Calculated properties

PBEsol gives zinc germanium arsenide (ZnGeAs2) (P-4m2) a bulk modulus of 68 GPa.